crystal & symmetry & case & theory & remark & result & observed \\
\hline
Sn5SiGe6 & No. 156 & Sb_Sn center (site 4 of 5), 20% Sb & GGA-PBEsol & doubtful & cell length c 20.77 Å & - \\
In6PAs4Sb & No. 146 & Si_As center (site 2 of 2), 1 in 8 & GGA-PBE & doubtful & cell length c 21.64 Å & - \\
Pb3MgO4 & No. 99 & Sb_Pb center (site 3 of 3), 1 in 12 & rev-vdW-DF2 & doubtful & cell length c 9.006 Å & - \\
ferroelectric lithium metatantalate & No. 161 & - & r²SCAN & doubtful: two programs disagree under PBEsol & cell length c 13.81 Å & a = 5.154, c = 13.781 Å (single crystal, 298 K, congruent composition) \\
ZnPbO2 & No. 99 & - & r2SCAN+rVV10 & doubtful & cell length c 4.118 Å & - \\
graphite (C) & P63/mmc & - & rVV10 & doubtful & cell length c 6.764 Å & a = 2.46, c = 6.74 Å (graphite) \\
BaSnF4 & P4/nmm & Pb substituting for Sn, 1 in 4 & r2SCAN+D3(BJ) & doubtful & cell length c 10.70 Å & - \\
NiPt2Co2Fe5 & No. 123 & Ag_Fe center (next to 4 Fe, 4 Ni and 4 Pt), 20% Ag & GGA-PBEsol & doubtful & cell length c 16.86 Å & - \\
Pt2NbSe6 & No. 164 & - & rev-vdW-DF2 & doubtful & cell length c 16.60 Å & - \\
Pt4Al2P3I3 & P3m1 & - & GGA-PBEsol & doubtful & cell length c 5.422 Å & - \\
BiF5 (bismuth(V) fluoride) & No. 87 & - & PBE+D3(BJ) & - & cell length c 4.345 Å & a = 6.565, c = 4.23 Å (tetragonal) \\
ZrGeTe & No. 129 & P_Te center, 1 in 8 & GGA-PBE & doubtful & cell length c 8.748 Å; ΔV/V (per-atom volumes) -1.672 % & - \\
SiGe & No. 164 & Ga_Si center (next to 4 Si), under -1.2% of biaxial strain in the (0001) plane, 25% Ga & GGA-PBEsol & doubtful & cell length c 13.30 Å; mean dopant-site bond length (CN = 4) 2.437 Å; ΔV/V (per-atom volumes) 2.525 % & - \\
FeBi2ScO6 & No. 146 & Cl_O center (site 1 of 2), 16.7% Cl & r²SCAN & not the ground state & cell length c 15.27 Å; mean dopant-site bond length (CN = 4) 2.903 Å; ΔV/V (per-atom volumes) 21.33 % & - \\
NbTiN2 & No. 141 & S_N center, 25% S & GGA-PBEsol & - & cell length c 8.367 Å; mean dopant-site bond length (CN = 6) 2.485 Å; ΔV/V (per-atom volumes) 20.39 % & - \\
Nb2O3Se & No. 156 & Ta_Nb center (3-fold site), under -3% of biaxial strain in the (0001) plane (on the ordered crystal's own axes), 12.5% Ta & PBE+D3(BJ) & doubtful: the cells may differ in a second way, such as a distortion that only some of them made, so their differences needn't come from the stated change & cell length c 10.61 Å; mean dopant-site bond length (CN = 3) 1.920 Å; ΔV/V (per-atom volumes) 0.197 % & - \\